formula, space group, system, theory, remark, substitutional energy [eV]
orthorhombic Mg8Ag2In intermetallic, Imm2, "Sn dopant on an In site, 1 in 4", r2SCAN+rVV10, -, -0.10
tetragonal vanadium platinum silicide V2PtSi2, P4/mbm, "Cr dopant on a vanadium site, 1 in 12", rMS-RPBEl, doubtful: it includes the strain energy of another functional's geometry, 0.54
tetragonal cobalt zirconium silicide Co2ZrSi2, I4/mmm, "Mo dopant on a Co site, 1 in 10", MACE-MPA-0 (machine-learned potential), -, 1.85
triclinic ordered In0.25Al0.75P0.5As0.5, P1, "Sb dopant on a P site (next to 3 Al and 1 In), 1 in 12", PBEsol+D3(BJ), doubtful: it includes the strain energy of another functional's geometry, 0.95
monoclinic InAl2As2Sb, Pm, "Sn dopant on an In site (next to 3 As and 1 Sb), 1 in 4", DFT-LDA, doubtful: it includes the strain energy of another functional's geometry, 0.86
YAlCO, P63mc, "N substituting for C, 1 in 8", GGA-PBEsol, -, -1.46
monoclinic Mg8LaZn4 intermetallic, C2/m, "Al dopant on a Mg site (12-fold site), 1 in 16", PET-OMat-S (machine-learned potential), -, -0.21
triclinic strontium phosphide SrP4, P-1, "K dopant on a Sr site, 1 in 6", r²SCAN, -, 2.23
In3GaAs2Sb2, Pmm2, "Sn substituting for Sb, 1 in 8", GGA-PBEsol, doubtful, 0.68
monoclinic zirconium iridium antimonide Zr10IrSb5, C2, "Ta dopant on a Zr site (site 4 of 6), 1 in 20", HSE, -, 1.24
tetragonal La5Ag4Al intermetallic, P4/mmm, "Tl dopant on an Al site, 1 in 4", r2SCAN+D4, -, -0.22
tetragonal AgGa2AsSe2, I-4m2, "Zn dopant on a Ga site, 1 in 10", SOGGA, doubtful: it includes the strain energy of another functional's geometry, 0.41
monoclinic hafnium titanium niobium silicide Hf2TiNbSi8, Pm, "Ta dopant on a Hf site (site 1 of 2), 1 in 4", HSE, -, 0.85
Ti2ZnN, P63/mmc, "Mo substituting for Ti, 1 in 16", GGA-PBEsol, -, 1.53
omega-titanium, -, "substitutional Si dopant (11-fold site), 1 in 36", r2SCAN+SOC, -, -1.13
monoclinic AlSBr, C2/m, "Mg dopant on an Al site, 1 in 12", SCAN+rVV10, doubtful: it includes the strain energy of another functional's geometry, 1.00
orthorhombic barium silver zinc antimonide Ba2AgZn3Sb4, C222, "Sn dopant on a Sb site (site 1 of 3), 1 in 12", optB88-vdW, doubtful: it includes the strain energy of another functional's geometry, 0.19
monoclinic titanium molybdenum silicide Ti2Mo3Si4, P21/c, "Bi dopant on a Si site (next to 4 Mo, 1 Si and 4 Ti), 1 in 16", GGA-PBEsol, -, 3.35
trigonal ordered Hf0.25Zr0.75S0.25Te1.75, P3m1, "Lu dopant on a Hf site, 1 in 4", rev-vdW-DF2, doubtful: it includes the strain energy of another functional's geometry, -0.55
rhombohedral La4Ni3Pb4 intermetallic, R3, "K dopant on a La site (7-fold site), 1 in 12", optB88-vdW, doubtful: it includes the strain energy of another functional's geometry, 1.10
monoclinic hafnium molybdenum germanide Hf4MoGe3, C2/c, "Zn dopant on a Ge site (next to 2 Ge and 8 Hf), 1 in 12", r2SCAN+SOC, doubtful: it includes the strain energy of another functional's geometry, 0.95
trigonal diplatinum silicide, P31m, "Al dopant on a Pt site (11-fold site), 1 in 18", rev-vdW-DF2, doubtful: it includes the strain energy of another functional's geometry, -0.02
cubic ordered Mg2Si0.25Ge0.75, Pm-3m, "Bi dopant on a Ge site, 1 in 6", HSE, -, 0.60
beta′-TiCu4, -, "Mo dopant on a Ti site, 1 in 6", PET-MAD-S 1.6 (machine-learned potential), -, 1.86